Computed values

formula; space group; method; calculated energy band gap [eV]
PbMo3(BO3)4; C2, monoclinic; r²SCAN+U; 0.96
TlAcW2O8; C2/c, monoclinic; HSE; 4.92
Sr2FeGaO5; Cmc21; r²SCAN+U; 2.64
Y2ScAg3; P4/mmm, tetragonal; r²SCAN; 0.00
GaAlF4; C2/m; HSE; 4.49
MgFeCl5; C2/c, monoclinic; HSE; 3.01
Ba3AsP; Cmmm; r²SCAN+rVV10; 0.34
LaSiBr; P-3m1; r²SCAN+rVV10; 0.00
YMg2CBi; P4/mmm; HSE; 0.00
La2Ag2O2TeS; P4mm, tetragonal; r²SCAN; 1.54
Mn3VSb2(PO4)6; R3, rhombohedral; HSE; 1.72
EuY2Te4; P2/m, monoclinic; HSE; 0.83